First-principles data

[hybrid DFT (HSE06)] In2GaAl2Sb5 [#160], P = 1 GPa: computed direct gap E_g,dir = 0.613 eV